Computed values

compound  symmetry  system  functional  result
CrP₂  C2/m  (100) surface, film thickness 14.1 Å  OFR2  DOS within ~0.2 eV of EF 0.381 states/eV per atom
SnPd₅Mg₆  Immm  -  PBEsol  calculated electronic band gap 0.00 eV
GeSi3C3Sn  Pm  neutral Sn-on-Ge antisite, 32-atom cell  LDA  DOS within ~0.4 eV of EF 0.140 states/eV per atom
ordered WAl₀.₅In₀.₅O₄  Cm  -  SOGGA  formation energy referenced to the C2/m phases of WAlO₄ and WInO₄ 16.47 meV per atom